First-principles data

[DFT (LDA)] SnGe3 (space group P-4m2), under uniaxial strain of +1% in the [110] direction: DOS within ~0.2 eV of EF = 0.053 states/eV per atom, elastic strain energy = 0.572 meV atom⁻¹, uniaxial normal stress (compression negative) = 0.737 GPa
[PW91] Pd3Cu (space group Cmmm), -1.6% biaxial strain in the (001) plane: DOS within ~0.2 eV of EF = 1.054 states/eV per atom, average Fermi velocity = 3.402 10⁵ m/s
[DFT-r2SCAN] Heusler LiPd2Ge (space group Fm-3m): DOS within ~0.2 eV of EF = 0.420 states/eV per atom, average Fermi velocity = 7.649 10⁵ m/s
[DFT (LDA)] YAu2Tl (space group Fm-3m), P = 1.5 GPa: DOS within ~0.2 eV of EF = 0.443 states/eV per atom, average Fermi velocity = 8.548 10⁵ m/s
[SCAN] Pb2ZnTe3 (space group I4/mmm) (remark: doubtful): DOS within ~0.2 eV of EF = 0.070 states/eV per atom
[LAK] Pd3Ga (space group Pm-3m): DOS within ~0.2 eV of EF = 0.791 states/eV per atom, average Fermi velocity = 3.533 10⁵ m/s
[DFT-PBE] YAuAs2 (space group P4/nmm): DOS within ~0.2 eV of EF = 0.323 states/eV per atom
[DFT-r2SCAN] MoW5 (space group Cmmm), P = 3 GPa: DOS within ~0.2 eV of EF = 0.430 states/eV per atom
[DFT (LDA)] WReS2Te2 (space group P-6m2), lattice fixed to that of TiReS2Te2: DOS within ~0.2 eV of EF = 0.587 states/eV per atom
[LAK] Ir4Cd (space group R-3m), -1.5% (0001) biaxial strain: DOS within ~0.2 eV of EF = 0.845 states/eV per atom
[DFT-PBE] PtNi3SiGe3 (space group Pm): DOS within ~0.2 eV of EF = 0.324 states/eV per atom
[DFT (LDA)] α-manganese monotelluride (space group P63/mmc), -2% (0001) biaxial strain (remark: doubtful): DOS within ~0.2 eV of EF = 0.242 states/eV per atom
[PW91] Zr2SiC3 (space group Cm): DOS within ~0.2 eV of EF = 0.411 states/eV per atom
[DFT-PBEsol] V3SSe2Te3, two-dimensional crystal, lattice fixed to that of Pt3SSe2Te3 (remark: doubtful): DOS within ~0.2 eV of EF = 1.030 states/eV per atom
[DFT-PBE] MnFeAs (space group P-62m), +1.5% biaxial strain in the (10-10) plane (remark: doubtful): DOS within ~0.2 eV of EF = 0.456 states/eV per atom, near-EF spin polarization = -23.31 %
[revPBE] CrB-type calcium monosilicide: DOS within ~0.2 eV of EF = 0.442 states/eV per atom